First-principles data

We ran r²SCAN on the (010) surface of Sr2Pt2In (space group C2/c) (5.9 Å film) and found that its DOS near E_F (about ±0.2 eV) is 0.515 states/eV per atom.
When a (100) slab of LaNiCuSi2 (film thickness ~8 Å, plane indexed on the ordered lattice, Zn replacing the outermost Cu atoms) is calculated with SOGGA, the DOS near E_F (about ±0.2 eV) is 0.524 states/eV per atom.
We ran GGA-PBEsol on the (100) face of LaRh2P2 (space group P4/nmm, tetragonal) (slab thickness = 8.3 Å) and found that its DOS near E_F (about ±0.2 eV) is 0.449 states/eV per atom.
When the (11-20) face of YPtP (space group P-6m2, hexagonal) (slab thickness = 8.2 Å) is calculated with WC, the DOS near E_F (about ±0.2 eV) is 0.375 states/eV per atom.
When the (010) surface of PdNiSn4 (space group P21/c) (13.9 Å film) is calculated with HSE03 (remark: doubtful), the DOS near E_F (about ±0.2 eV) is 0.288 states/eV per atom.
When the (10-11) face of Pt2PdIn4 (space group R-3m, rhombohedral) (slab thickness = 3.6 Å) is calculated with HISS (remark: doubtful: the k-mesh, or the interpolation on it, may be too coarse), the DOS near E_F (about ±0.2 eV) is 0.381 states/eV per atom.
When MgIrGe (space group P-62m, hexagonal) is calculated with r²SCAN (remark: doubtful), the DOS near E_F (about ±0.2 eV) is 0.323 states/eV per atom.
When the (001) face of Mg4YAg (space group Pmma, orthorhombic) (slab thickness = 22.9 Å) is calculated with r²SCAN, the DOS near E_F (about ±0.2 eV) is 0.552 states/eV per atom.
When a (110) slab of Ni3InAl2 (film thickness ~8 Å, plane indexed on the ordered lattice, Mg replacing the outermost Al atoms) is calculated with r²SCAN, the DOS near E_F (about ±0.2 eV) is 0.452 states/eV per atom.
When the (100) face of RhPt2Zn (space group I4/mmm, tetragonal) (slab thickness = 5.8 Å) is calculated with optPBE-vdW, the DOS near E_F (about ±0.2 eV) is 0.986 states/eV per atom and the largest single-site spin moment (m_max) is 0.000 Bohr magnetons.
We ran rev-vdW-DF2 on the (101) face of Rh5Cu (space group P4/mmm, tetragonal) (slab thickness = 10.4 Å) and found that its DOS near E_F (about ±0.2 eV) is 1.455 states/eV per atom.
We ran HSE on the (010) face of FeCoPt2 (space group Cm, monoclinic) (slab thickness = 6.7 Å) and found that its DOS near E_F (about ±0.2 eV) is 0.258 states/eV per atom, its degree of spin polarisation around E_F is -6.70 % and its largest single-site spin moment (m_max) is 3.501 Bohr magnetons.